Crystal; Case; Theory; Remark; Result
amorphous Al2O3 with a surface OH density of 7.2 nm⁻²; "surface Al atom (bonded to 4 O, and to N of the adsorbate; 1.7 Å below the adsorbate-free surface's top heavy atom) beside intact adsorbed trimethyl(pyrrolidino)silane, θ = 0.90 nm⁻²"; HSE06 ΔSCF on r2SCAN+rVV10 geometries; "its lab check passed, but had no case like this; one small patch, and a learned potential made the glass; the surface is metastable, as it has a lower form; its calibration, in a metal, may not carry over; a bond of the surface opens"; Al 2p3/2 XPS peak position on a binding-energy scale zeroed at the adsorbate-free surface's vacuum level and calibrated with one measured line 79.96 eV
Si(111) with a full monolayer of Cl, one bound to each top Si atom; "Al atom (in C2H6Al; bonded to 2 C, and to Cl of the surface) of reacted AlMe3 (split into C2H6AlCl (with Cl from the slab, with no bond to the surface) and CH3 (on Si)), θ = 0.87 nm⁻²"; HSE06 ΔSCF on r2SCAN+rVV10 geometries; "its lab check passed, but had no case like this; its calibration, in a metal, may not carry over; other products may be lower"; Al 2p3/2 XPS peak position on a binding-energy scale zeroed at the adsorbate-free surface's vacuum level and calibrated with one measured line 79.27 eV
bare AlN(10-10); "surface Al atom (bonded to 3 N, and to Cl of the adsorbate; level with the adsorbate-free surface's top heavy atom; Al-N 1.84 to 1.92 Å, Al-adsorbate Cl 2.28 Å; one of 2 alike) beside intact adsorbed ZrCl4, coverage 1.08 per nm²"; HSE06 ΔSCF on r2SCAN+rVV10 geometries; "its lab check passed, but had no case like this; its calibration, in a metal, may not carry over"; Al 2p3/2 XPS peak position on a binding-energy scale zeroed at the adsorbate-free surface's vacuum level and calibrated with one measured line 78.69 eV
bare Al(111) surface; "surface Al atom (bonded to 7 Al, and to Cl of the adsorbate; 0.3 Å above the adsorbate-free surface's top heavy atom) beside the adsorbed product of the step MoO2Cl2 → MoOCl2* + O*, θ = 0.91 nm⁻²"; RPBE ΔSCF on r2SCAN+rVV10 geometries; "its lab check passed, but had no case like this; the product may have lower forms"; "aluminum 2p3/2 electron binding energy below the Fermi level after calibration against a single experimental peak 73.11 eV; ΔEB(Al 2p3/2) relative to the substrate line 0.46 eV"
clean RuAl(110) slab; "surface Al atom (bonded to 6 Ru and 3 Al, and to N of the adsorbate; 0.1 Å above the adsorbate-free surface's top heavy atom) beside reacted Sn(NMe2)4 (split into C6H18N3Sn (on Al and Ru) and C2H6N (on Al and Ru)), θ = 1.00 nm⁻²"; PBEsol ΔSCF on r2SCAN+rVV10 geometries; "its lab check passed, but had no case like this; its calibration, in a metal, may not carry over; other products may be lower"; aluminum 2p3/2 electron binding energy below the Fermi level after calibration against a single experimental peak 72.10 eV
clean NiAl(110) slab; "surface Al atom (bonded to 6 Ni and 4 Al, and to Ga of the adsorbate; level with the adsorbate-free surface's top heavy atom) beside reacted GaEt3 (split into C4H10Ga (on Al and Ni) and C2H5 (on Al and Ni)), θ = 1.08 nm⁻²"; PBEsol ΔSCF on r2SCAN+rVV10 geometries; "its lab check passed, but had no case like this; its calibration, in a metal, may not carry over; other products may be lower"; aluminum 2p3/2 electron binding energy below the Fermi level after calibration against a single experimental peak 72.55 eV
amorphous HfO2 with 6.7 OH per nm²; Al atom (bonded to O and 2 C, and to O of the surface) of intact adsorbed AlMe2(OiPr), coverage 0.84 per nm²; HSE06 ΔSCF on r2SCAN+rVV10 geometries; "its lab check passed, but had no case like this; one small patch, and a learned potential made the glass; its calibration, in a metal, may not carry over"; Al 2p3/2 XPS peak position on a binding-energy scale zeroed at the adsorbate-free surface's vacuum level and calibrated with one measured line 77.38 eV
(101) face of alpha-cristobalite SiO2 with 2.4 O-bound trimethylsilyl groups and 2.4 OH groups per square nanometre; Al atom (bonded to O and 2 C, and to O of the surface) of intact adsorbed AlMe2(OiPr), θ = 0.61 nm⁻²; r2SCAN ΔSCF on r2SCAN+rVV10 geometries; "its lab check passed, but had no case like this; one of several forms of this termination; its calibration, in a metal, may not carry over"; Al 2p3/2 XPS peak position on a binding-energy scale zeroed at the adsorbate-free surface's vacuum level and calibrated with one measured line 77.56 eV